Calculated properties

Formula	Symmetry	System	Method	Remark	Theoretical E_gap [eV]	lab value
Al₂In₃N₂P₃	R3m	under uniaxial strain of +1.2% in the [11̄00] direction	N12-SX	-	0.00	-
Nb₄N₂SnS	P6̄m2	lattice fixed to that of Nb₄B₂SnS	HSE06 hybrid DFT	-	0.00	-
CdAg2SnTe4	I-42m	-	HSE06 hybrid DFT	-	0.61	-
GaSn₂CuO₄	C2/m	under uniaxial strain of +1% in the [001] direction	HSE12s	-	1.92	-
Cs₃FrBr₄	Cmmm	-	HSE06 hybrid DFT	-	5.33	-
MoW₂V₂Ta	Amm2	-	HSE06 hybrid DFT	-	0.00	-
ZrRu2Si	Fm-3m	-	GW (G₀W₀@r2SCAN)	-	0.64	-
OsSbS	P2₁/c	-	r2SCANh	-	1.86	band gap = 1.2 eV (thermal gap, from data above 700 K, resistivity vs temperature)
Zn₃Pt₅	R3̄m	-	HSE06 hybrid DFT	-	0.00	-
HfCs₂Br₄I₂	I4/mmm	-	DFT-LDA	-	2.47	-
MoTiS₃Se	Cm	-	r2SCAN+rVV10	-	0.00	-
SnAl₃Ca₂Ge₄	Cm	-	GGA-PBEsol	-	0.00	-
Li2CdSiSe2STe	Cm	+0.8% biaxial strain in the (001) plane	DD-r2SCANH	-	3.00	-
Ge₂Si	Fm3̄m	-	HSE06 hybrid DFT	doubtful: it relaxed to a cell whose proportions differ from the given one's by over 8%	0.00	-
Cu₅Ag	P6̄2m	lattice fixed to that of AgZn₅	r2SCAN+SOC	-	0.00	-
GaIn₄P₅	R3m	lattice fixed to that of In₄GaAs₅	GW (G₀W₀@r2SCAN)	-	0.70	unstrained Ga0.2In0.8P (alloy, F-43m): band gap = 1.54 eV (single crystal, 300 K, direct, absorption)